Simulation summary

Rb4AuO4 (I4/m) | r2SCAN | electrons per atom (filled shells, Rb 4p) 5.9 | band centre from the valence band top (filled shells, Rb 4p) -10.49 eV | electrons per atom (filled shells, Au 5d) 8.6 | band centre from the valence band top (filled shells, Au 5d) -4.84 eV | electrons per atom (filled shells, O 2p) 5.1 | band centre from the valence band top (filled shells, O 2p) -1.65 eV
LaRhTe (lanthanum rhodium telluride) (P6_3/mmc) | r2SCAN | electrons per atom (filled shells, La 5d) 2.1 | band centre from the Fermi level (filled shells, La 5d) -3.02 eV | electrons per atom (filled shells, La 4f) 0.2 | band centre from the Fermi level (filled shells, La 4f) -1.86 eV | electrons per atom (filled shells, Rh 4d) 8.5 | band centre from the Fermi level (filled shells, Rh 4d) -2.23 eV
TaNbC (Pnma) | r2SCAN | electrons per atom (filled shells, Ta 5d) 3.8 | band centre from the Fermi level (filled shells, Ta 5d) -2.74 eV | electrons per atom (filled shells, Nb 4d) 4.0 | band centre from the Fermi level (filled shells, Nb 4d) -2.78 eV | electrons per atom (filled shells, C 2p) 3.2 | band centre from the Fermi level (filled shells, C 2p) -4.48 eV
KSrCrBr6 (potassium strontium chromium bromide) (P-31c) | r²SCAN+U+rVV10 | electrons per atom (filled shells, K 3p) 6.0 | band centre from the valence band top (filled shells, K 3p) -11.87 eV | electrons per atom (filled shells, Cr 3d) 4.5 | band centre from the valence band top (filled shells, Cr 3d) -1.98 eV | electrons per atom (filled shells, Br 4p) 5.6 | band centre from the valence band top (filled shells, Br 4p) -1.29 eV
K2Ni3Se4 (potassium nickel selenide) (Fddd) | r2SCAN | electrons per atom (filled shells, K 3p) 6.0 | band centre from the valence band top (filled shells, K 3p) -14.74 eV | electrons per atom (filled shells, Ni 3d) 8.8 | band centre from the valence band top (filled shells, Ni 3d) -1.60 eV | electrons per atom (filled shells, Se 4p) 4.7 | band centre from the valence band top (filled shells, Se 4p) -3.61 eV
Au8SnSb2 (P-1) | r2SCAN | electrons per atom (filled shells, Sb 5s) 1.9 | band centre from the Fermi level (filled shells, Sb 5s) -9.42 eV | electrons per atom (filled shells, Sb 5p) 3.4 | band centre from the Fermi level (filled shells, Sb 5p) -3.86 eV
intermetallic Ti6Ir5Cu (Immm) | r2SCAN | electrons per atom (filled shells, Ti 3d) 2.8 | band centre from the Fermi level (filled shells, Ti 3d) -2.80 eV | electrons per atom (filled shells, Ir 5d) 8.0 | band centre from the Fermi level (filled shells, Ir 5d) -3.79 eV | electrons per atom (filled shells, Cu 3d) 9.7 | band centre from the Fermi level (filled shells, Cu 3d) -3.53 eV
intermetallic Pt3Zn (Cmmm) | r2SCAN | electrons per atom (filled shells, Pt 5d) 9.0 | band centre from the Fermi level (filled shells, Pt 5d) -3.46 eV | electrons per atom (filled shells, Zn 3d) 10 | band centre from the Fermi level (filled shells, Zn 3d) -7.35 eV
HfZr2FeRh2Al3 (Amm2) | r2SCAN | electrons per atom (filled shells, Rh 4d) 8.3 | band centre from the Fermi level (filled shells, Rh 4d) -3.09 eV | electrons per atom (filled shells, Al 3p) 2.3 | band centre from the Fermi level (filled shells, Al 3p) -2.93 eV
Ta12MoO33 (C2) | r2SCAN | electrons per atom (filled shells, Ta 5d) 2.3 | band centre from the valence band top (filled shells, Ta 5d) -4.01 eV | electrons per atom (filled shells, Mo 4d) 3.4 | band centre from the valence band top (filled shells, Mo 4d) -4.71 eV | electrons per atom (filled shells, O 2p) 4.9 | band centre from the valence band top (filled shells, O 2p) -2.79 eV
CoTiF6 (cobalt titanium fluoride) (R-3) | r²SCAN+U | electrons per atom (filled shells, Co 3d) 7.1 | band centre from the valence band top (filled shells, Co 3d) -2.03 eV | electrons per atom (filled shells, Ti 3d) 1.7 | band centre from the valence band top (filled shells, Ti 3d) -4.98 eV | electrons per atom (filled shells, F 2p) 5.6 | band centre from the valence band top (filled shells, F 2p) -3.90 eV
V4AuGeN2 (P-6m2) | r2SCAN | electrons per atom (filled shells, Ge 4p) 2.9 | band centre from the Fermi level (filled shells, Ge 4p) -3.92 eV | electrons per atom (filled shells, N 2p) 4.1 | band centre from the Fermi level (filled shells, N 2p) -6.40 eV